First-principles data

| crystal | space group | system | theory | remark | result |
|---|---|---|---|---|---|
| MgHg2F6 | P-31m | - | DFT-PBEsol | - | elastic constant C44 16.38 GPa; longitudinal speed of sound in a polycrystal 3.804 km/s; hole mass (harmonic mean over directions) 1.776 m_e |
| Rh3Pd5 | I-4m2 | - | DFT (r2SCAN) | - | computed band gap 0.00 eV |
| TiWBa2O6 | Fm-3m | - | TM | - | formation energy -2.90 eV/atom |
| scheelite VLuO4 | - | +3% uniaxial strain along [110] | DFT-PBEsol | - | median energy of the optical transitions 6.485 eV; energy relative to the unstrained cell 4.627 meV/atom; uniaxial stress, positive in tension 4.513 GPa |
| TiIr2Ga | I4/mmm | -1% uniaxial strain along [001] | DFT-PBEsol | - | computed band gap 0.00 eV |
| GaCo3Mn2 | Cmmm | - | PET-OMat-S (machine-learned potential) | - | lowest optical phonon at the zone centre (negative if imaginary) 111.7 cm⁻¹ |
| Cu3Ni2 | Immm | - | hybrid DFT (HSE06) | doubtful | spin polarisation near the Fermi level -22.10 % |
| AgLuO2 | P63/mmc | - | mBJ | - | electron effective mass 0.61 m_e |
| SnZn4Te5 | Imm2 | - | PET-OMat-S (machine-learned potential) | - | shear modulus (Hill average) 5.28 GPa; Young's modulus (Hill average) 15.07 GPa; Poisson's ratio (Hill average) 0.428; longitudinal speed of sound in a polycrystal 2.839 km/s; transverse speed of sound in a polycrystal 1.005 km/s; elastic Debye temperature 106.7 K |
| Sc2YGe4 | Immm | on the lattice of YSc2Si4 | rev-vdW-DF2 | - | computed band gap 0.00 eV |
| C12H14N4O2 | P21/c | at 6 GPa | HSE06+D3 | - | longest distance from C to its first shell of neighbours 1.442 Å; change in volume -18.95 % |
| CuSrOF | P4/nmm | - | DFT-PBEsol | without LO-TO splitting | highest zone-center phonon 398 cm-1 |